DFT results

Q: What does HSE give for Pt$_{9}$Pd$_{2}$Au in #123?
A: The electronic DOS in a window of about ±0.4 eV centered on the Fermi energy is 1.016 states/eV per atom.

Q: What does HISS give for the (110) surface of Sc3Rh2Al in P4/mmm (4.6 Å film)?
A: The computed VBM–CBM gap is 0.00 eV.

Q: What does EAM (force field) give for the (001) surface plane of FePd$_{3}$Cu in #63 (7.7 Å thick)?
A: The γ$_{surf}$ is 1.66 J m⁻².

Task: estimate the r²SCAN result for Mo$_{2}$Co$_{2}$IrSi$_{4}$ in #8.
Answer: mean nearest-neighbour (NN) distance of cobalt for a coordination number of 8 2.380 Å and mean nearest-neighbour (NN) distance of iridium for a coordination number of 8 2.487 Å

Q: What does r²SCAN give for Ag substituting for Pt in CoPtNiAl3 in P4/mmm (1 in 8)?
A: The length of lattice vector a is 2.840 Å, the length of lattice vector c is 18.63 Å, the mean distance between the dopant and its 14 nearest neighbours is 2.820 Å and the atomic volume change ΔΩ/Ω$_{0}$ is 0.475 %.

Q: What does HSE give for P substituting for Si (site 3 of 5) in SiGe in Pmm2 (1 in 16) (remark: doubtful: it includes the strain energy of another functional's geometry)?
A: The energy of substitution is 0.69 eV.

Q: What does HSE give for RhIn2 in Fm-3m (remark: doubtful: it includes the strain energy of another functional's geometry)?
A: The enthalpy of formation is -0.46 eV per atom.

Q: What does PBEsol+U give for substitutional F on the N site (FN) in Ti$_{2}$ZnN MAX phase (site fraction 1/8)?
A: The electronic DOS in a window of about ±0.4 eV centered on the Fermi energy is 0.578 states/eV per atom.

Task: estimate the r²SCAN result for substitutional Zr on the Ti site (ZrTi) (next to 4 Ga and 8 Ti) in Ti$_{2}$Ga in #63 (site fraction 1/24).
Answer: electronic DOS in a window of about ±0.4 eV centered on the Fermi energy 0.953 states/eV per atom

Task: estimate the r2SCAN+D3(BJ)+SOC result for the (100) surface plane of YScGa in #129 (6.4 Å thick).
Answer: electronic DOS in a window of about ±0.2 eV centered on the Fermi energy 1.306 states/eV per atom

Task: estimate the GGA-PBEsol result for Cu$_{2}$NiGeS$_{4}$ in #42.
Answer: length of lattice vector a 7.297 Å, lattice constant b 7.309 Å, length of lattice vector c 10.33 Å, ρ$_{calc}$ 4.660 g/cm³, mean nearest-neighbour (NN) spacing 2.208 Å and mean nearest-neighbour (NN) distance of nickel for a coordination number of 4 2.179 Å

Q: What does r²SCAN give for a neutral Hf interstitial in Hf12TiAl3 in P4/mmm (32-atom cell, from the pure elements)?
A: The defect formation enthalpy ΔH$_{f}$ is 3.40 eV.